Computed values

Migration of the zirconium interstitial in hafnium dioxide (space group Pca2₁) (polar orthorhombic, charge state +2, unpaired electrons: 2) was studied in HSE06 (remark: The search reached its limit of time before it had tried every likely hop, so a lower path is likelier than usual; r2SCAN's barrier changed by +0.51 eV from the smaller supercell to the larger, so it may not be converged in the cell's size; If the spin changes on the way, to 0 unpaired electrons, the barrier in r2SCAN could be as low as 2.00 eV; If the spin changes on the way, to 0 unpaired electrons, the barrier in HSE06 could be as low as 2.05 eV), where its 2D migration barrier in the (0 1 0) plane equals 2.84 eV.
Within CCSD(T) embedded in RPA+, migration of the magnesium interstitial in silicon carbide (3C, charge state +2) (remark: this method missed its lab check) is found to have an E_mig for diffusion in three dimensions of 2.65 eV.
Within RPA+ on r2SCAN's orbitals, migration of the carbon interstitial in boron nitride (hexagonal, charge state 0, unpaired electrons: 2) (remark: this method missed its lab check) is found to have a migration energy barrier Em within the (0 0 1) plane of 0.55 eV.
Migration of the ruthenium interstitial in aluminium oxide (space group C2/m) (θ-phase, charge state +1, unpaired electrons: 1) was studied in HSE06, where its E_mig along [0 1 0] equals 0.57 eV.
Within RPA+ on r2SCAN's orbitals, migration of the nitrogen interstitial in titania (anatase, charge state -1) (remark: this method missed its lab check) is found to have a migration energy barrier Em within the (0 0 1) plane of 1.97 eV.